Computed values

formula; symmetry; case; theory; remark; valence band maximum below the vacuum level [eV]
ZnBeS2(010); Cm; thickness t = 7.2 Å; DFT-HSE06; -; 6.98
CdHg4ZnS6; Cm; (010) surface, 6.1 Å film; DFT-HSE06; -; 6.26
PdGeS3; -; 2D sheet; DFT-PBEsol; doubtful: this method may have relaxed the cell to another structure than the given one; 6.22
LaAuO; P4/nmm; (101) surface, 7.0 Å film; AM05; -; 3.65
Ga4AlP3As2; R3m; (11-20) surface, 7.8 Å film; TM; -; 5.33
Si2Se; -; point defect Se_Si^0 (next to 2 Se and 2 Si) in a sheet, supercell of 24 atoms; HSE12s; doubtful; 5.31
ordered Hf0.5Zr0.5S3; -; 2D sheet; rev-vdW-DF2; doubtful; 6.10
BaH2TeO2F4; Pmn21; (100) surface, 16.4 Å film; r2SCAN+D3(BJ)-ATM; -; 7.18
VLiSe2(11-20); R3m; thickness t = 13.4 Å; SCAN+rVV10; -; 4.82
RbGaPH; P3m1; (11-20) surface, 7.9 Å film; DFT-r2SCAN; -; 3.77
Al2Ga2NP3(11-20); R3m; thickness t = 5.5 Å; DFT-r2SCAN; -; 5.59
VKCl6(110); F-43m; thickness t = 6.8 Å; DFT (LDA); -; 7.18
MgHgSe2; Cm; (010) surface, 8.6 Å film; DFT-PBEsol; -; 5.85
In6TeS2Se3; -; 2D sheet; mBEEF; doubtful; 6.23
BaCaCdPAs; Cmc21; (110) surface, 12.7 Å film; HSE12s; -; 3.19
4H-Ge(10-11); -; 4.2 Å slab, dangling bonds saturated with H; DFT-PBEsol; -; 4.95
RbSr2TaO5; Immm; (010) surface, 6.2 Å film; DFT-HSE06; -; 5.50
ScPdP; Pnma; (010) surface, 7.6 Å film; DFT-PBEsol; -; 4.18
TeO3; C2/m; sheet, 1 layer; rVV10; -; 9.27
SrAgBiSe3; P21/m; (010) surface, 10.4 Å film; DFT-r2SCAN; -; 5.59
Nowotny–Juza ZnLiAs(110); -; thickness t = 4.2 Å; rev-vdW-DF2; -; 4.31
MgRb2HF3(100); Immm; thickness t = 8.1 Å; DFT-PBEsol; -; 4.40
Cd3Se2Te(010); Fdd2; thickness t = 19.8 Å; DFT-r2SCAN; -; 5.80
TaRb2FrTe4(001); I-42m; thickness t = 9.2 Å; DFT-PBEsol; -; 4.78
LaO2(100); Immm; thickness t = 11.1 Å; DFT-HSE06; -; 4.39
ZnSn2O3; Pmn2_1; 2D sheet, 2-layer-thick film; r2SCAN+D3(BJ); -; 5.14
FeGeOS(010); P2_12_12_1; thickness t = 7.2 Å; DFT-HSE06; doubtful; 4.99
Rb2TeCl6(101); I4/m; thickness t = 17.7 Å; mBEEF; -; 6.63
Cs2NiPo2; Immm; (010) surface, 4.2 Å film; HSE12; -; 3.71
ordered Cd0.8Zn0.2S0.2Se0.8(11-20); R3m; thickness t = 4.2 Å; DFT-r2SCAN; -; 6.05
AlCaSiH(11-20); P3m1; thickness t = 10.3 Å; TASK; -; 4.30
MgHfAs2; R3m; (11-20) surface, 3.8 Å film; DFT-HSE06; -; 5.39